compound; symmetry; system; theory; remark; result
a-Si2N2O with coverages of 1.7 nm⁻² for NH2, 3.4 nm⁻² for OH and 3.4 nm⁻² for NH; -; etch step (*NH)2(*O)Si(OH) + HF(g) → (*NH)(*O)SiF(OH) + *NH2 (HF breaking the Si-N back bond), Si site with initial bond lengths Si-O 1.62, 1.66 Å and Si-N 1.70, 1.73 Å, breaking the 1.73 Å bond, 1.18 nm² cell; transition-state theory on HSE06-D3(BJ)//r2SCAN+rVV10; "r2SCAN+rVV10 missed its lab check on barriers; a higher saddle may lie on the way; its edge-sharing tetrahedra may be unusually reactive; one patch of a glass that a learned potential made; one site of one small amorphous model; the surface is metastable, as it has a lower form"; "log10 of the reaction rate per free site in s⁻¹ from the gas phase at 1 Torr and 250 °C -1.0; log10 of the reaction rate per free site in s⁻¹ from the gas phase at 1 Torr and 600 °C 0.2; log10(k/s⁻¹) for barrier crossing from the adsorbed state at 25 °C -6.6; log10(k/s⁻¹) for barrier crossing from the adsorbed state at 250 °C 1.5; log10(k/s⁻¹) for barrier crossing from the adsorbed state at 600 °C 5.8"
BHF2/Mo(111); -; -; detailed balance with unit sticking on r2SCAN+rVV10//rev-vdW-DF2; the same calculation in rev-vdW-DF2 missed its lab check on binding energies; "log10 k_des(200 °C) in s⁻¹ 1.5; log10 k_des(300 °C) in s⁻¹ 4.1; log10 k_des(400 °C) in s⁻¹ 5.9"
chlorinated α-Al2O3(0001), with 5.1 terminal Cl and 5.1 bridging OH per nm²; -; -; r2SCAN on r2SCAN+rVV10 geometries; -; optical dielectric constant ε_∞ at the center of a thin slab, perpendicular to the surface 3.1
HCl on an amorphous HfO2 film surface with [OH] = 6.7 nm⁻²; -; intact molecule, surface coverage 0.84 nm^-2; RPBE-D3//r2SCAN+rVV10; "not checked against measurements; one small patch, and a learned potential made the glass; at best metastable, as a reacted form is lower in r2SCAN+rVV10"; adsorption energy, negative when adsorption is favourable -0.58 eV
bare Cu(111); -; "reaction Hf(OiPr)4 → C12H27HfO4* + H* (by C-H scission; Hf(OiPr)4 = tetraisopropoxohafnium) at a full inhibitor layer of aniline (bound by aniline → C6H6N* + ½ H2; 5.4 per nm²), less one molecule per cell,, 1.48 nm² cell, gas at 10 Pa"; transition-state theory on optB88-vdW//r2SCAN+rVV10; "not checked against measurements; with estimated vibrations"; "k_B T² d ln k/dT for the reaction from the adsorbed state at 250 °C 1.83 eV; log10 of the forward rate constant from the adsorbed state (s⁻¹) at 250 °C -5.7; log10 of the reverse rate constant in s⁻¹ at 250 °C 7.9; log10 of the reactive sticking coefficient at 250 °C -15.1"
an O vacancy in amorphous InGaZnO4; -; mean over 6 sites with 3 In + 1 Ga around the O site; HSE06 hybrid DFT; "a learned potential made the glass; not checked against measurements; the RPA puts such levels lower in energy; some of its traps are shallow in r2SCAN, and may ionise in a larger cell"; "(0/2+) defect level below the bottom of the conduction band 0.00 eV; +2/0 defect level depth below the conduction band edge (positive = below E_C), after any hop to a lower-energy site in each charge state -0.34 eV; +2/0 thermodynamic charge-state transition level below the conduction band minimum, one site for both charges 0.04 eV"
Si; -; substitutional Sn neighboring a Si interstitial, spin-polarized, total moment 0 μB at charge state +2 and 1 μB at charge state +1; HSE06 hybrid DFT; "one charge is never the lowest (negative U); such energies were too low in their lab check"; "vertical optical transition energy for electron ionization at q = +1 0.69 eV; photon energy of vertical emission on hole capture at charge +1, if radiative 0.45 eV"
the gas-phase reaction Y(nPr)3 → YH(nPr)2 + propene; -; -; r2SCAN-D4//PBE0-D3(BJ); not checked against measurements; ΔrH(298 K) 110.1 kJ mol⁻¹
rock salt GaN with Mg on 12.5% of the cation sites and Ti on 12.5% of the cation sites; -; stress-free, one quasi-random Ga36Mg6Ti6N48 cell; r2SCAN+rVV10; -; "effective coordination of N atoms 5.9; mean bond distance of N to its bonded neighbours 2.109 Å"
surface reaction SiBr(ads) → Br(ads) + Si(ads) on Si-terminated t-MoSi2(112), t = tetragonal; -; -; harmonic transition-state theory on rev-vdW-DF2; "this method missed its lab check on barriers; the surface itself rearranges"; "decadic logarithm of the forward rate coefficient in s⁻¹ at 200 °C 9.9; decadic logarithm of the forward rate coefficient in s⁻¹ at 300 °C 10.3; decadic logarithm of the forward rate coefficient in s⁻¹ at 400 °C 10.6"
β-Si3N4; P63/m; La on Si's site, charge -1, La relaxed off the site, like an interstitial beside a vacancy, no free-carrier scattering, 1e20 defects/cm³, averaged over directions; r2SCAN + T-matrix and Boltzmann transport; "this method missed its lab check on dopants that give free carriers; the defect's scattering is probably a little low; this method makes the pure crystal's conductivity far too high"; lattice thermal conductivity at 300 K with defect scattering from force-constant changes only 74.3 W/(m K)
reaction Ir(Me-amd)* + H* → Ir* + HMe-amd* on Si-terminated IrSi(011) (axes b < a < c); -; HMe-amd: N,N'-dimethylacetamidine, Me-amd: N,N'-dimethylacetamidinate; harmonic transition-state theory on RPBE//rev-vdW-DF2; "the saddle is only one stage's, and another may be higher; a lower minimum lies just before the saddle; DFT didn't follow the whole path"; "log10 of the forward rate constant in s⁻¹ at 200 °C, per site at unit coverages 2.1; log10 of the forward rate constant in s⁻¹ at 300 °C, per site at unit coverages 3.9; log10 of the forward rate constant in s⁻¹ at 400 °C, per site at unit coverages 5.2"
Bi impurity at the Σ7 (321)[-111] symmetric tilt grain boundary of face-centered cubic Au; -; Au-site substitution, d = 2.6 Å from the GB plane, GB area per solute 0.95 nm²; r2SCAN meta-GGA; this method missed its lab check; impurity segregation energy with respect to the substitutional position in bulk Au (negative = attractive) -0.29 eV
4H-SiC; P63mc; vacancy of Si, 4H polytype, charge -3, spin 1/2, on the quasi-cubic site of Si, about Cs symmetry, nucleus: C with 3 Si at 1.83 to 1.84 Å, with the most spin; r2SCAN on HSE06 geometries; in a test radical the isotropic part was over 25% off the all-electron value; "A_iso(¹³C) 152 MHz; ¹³C anisotropic hyperfine parameter b (A∥ = a + 2b) 57.4 MHz"
CH3C(CH2)CH3(ads) → CH3C(CH)CH3(ads) + H(ads) on the Ru(0001) surface; -; -; rev-vdW-DF2; not checked against measurements; energy of reaction with all species adsorbed separately -0.37 eV
gas-phase dissociative ionization e⁻ + GeCl(OMe) → GeCl + OCH3⁺ (rearranged) + 2 e⁻; -; -; B2GP-PLYP-D3(BJ)//ωB97X-D3(BJ); not checked against measurements; 0 K thermochemical limit for the reaction 11.15 eV
rearranged form of fluorinated β-Ga2O3(010), with terminal F and bridging F, after replacing 4.4 O per nm² by 2 F each; -; reaction O(surface) + 2 HF(g) → 2 F(surface) + H2O(g), in-plane supercell area: 1.37 nm2; HSE06//r2SCAN+rVV10; "not checked against measurements; a rebuilt layer, which a real surface needn't reach"; "mean reaction energy between zero coverage and this coverage -0.78 eV; mean energy of reaction for raising the coverage from 2.9 per nm² to this value -0.65 eV"
bare TiN (100) substrate; -; "C atom (in C3H9Si; bonded to 3 H and Si; one of 3 alike) of the adsorbed product of the step SiMe3Cl → SiMe3* + Cl*, θ = 0.86 nm⁻²"; PBEsol ΔSCF on r2SCAN+rVV10 geometries; "not checked against measurements; the product may have lower forms"; binding-energy shift ΔE_B of the C 1s level from that of C bound to 3 H and Si in gaseous (CH3)3SiCl after addition of the adsorbate-free surface's work function φ -2.22 eV
first intermediate in the aqueous cleavage of the Si-N bond of Si(NHSiH3)2F-NHSiH3 (a cluster model of silicon nitride) by HO2⁻ (keeping its O-O bond); -; "3 further explicit waters, etchant at 1 mol/L, associative path; at this point: adduct"; B3LYP-D4/C-PCM; -; "Si(central)–N(leaving) bond length 1.768 Å; d(Si–O) of the new bond 1.820 Å; angle θ between the newly formed bond and the bond to the leaving group (LG) 94 °"
bare NiSi(010), in the setting Pnma, whose b is the shortest axis; -; Si atom (bonded to 2 H and 2 Cl, and to Si of the surface) of intact adsorbed SiH2Cl2, coverage 0.89 per nm²; PBEsol ΔSCF on r2SCAN+rVV10 geometries; "its lab check passed, but had no case like this; the thin slab distorts; the surface is metastable, as it has a lower form; at best metastable, as a reacted form is lower"; "Si 2p3/2 core-electron binding energy (CEBE) from E_F on a scale anchored to one measured line 100.60 eV; Si 2p3/2 CLS relative to the substrate component 0.84 eV"
Ge (Fd-3m) with P on 1.56% of the Ge sites (6.8×10²⁰ cm⁻³); -; periodic array of neutral dopants, at the undoped r2SCAN lattice, no spin-orbit coupling, conduction band edge taken at L; r2SCAN meta-GGA; "not checked against measurements; the sampled k-points may miss some valleys"; E_F − E_CBM 0.380 eV
alpha-quartz SiO2; P3221, No. 154; H diffusing interstitially, path: the lowest for long-range travel along one line, charge +1; r2SCAN meta-GGA; not checked against measurements; "lowest eigenvalue of the saddle-point elastic dipole tensor relative to the orientation-averaged ground state (positive for lattice expansion) -7.1 eV; intermediate principal component of the activation elastic dipole, saddle point minus orientation-averaged ground state (positive if it expands the crystal) 2.7 eV; maximum eigenvalue of the elastic dipole difference P_saddle − ⟨P_gs⟩, with ⟨ ⟩ the average over orientations (positive = expansive) 6.1 eV"
the asymmetric 90.0° tilt grain boundary about [110], (-1 1 0)/(0 0 -1) in CsCl-type RuAl; -; -; DFT (PBEsol); not checked against measurements; γ_GB 1.57 J/m2
gas-phase reaction BH2(vinyl) → BH3 + C2H2; -; -; transition-state theory on ωB97M-V; "not checked against measurements; the saddle lies below the separated products"; "base-10 logarithm of the high-pressure limiting rate constant (in s⁻¹) at 200 °C -6.2; base-10 logarithm of the high-pressure limiting rate constant (in s⁻¹) at 300 °C -2.6; base-10 logarithm of the high-pressure limiting rate constant (in s⁻¹) at 400 °C -0.3"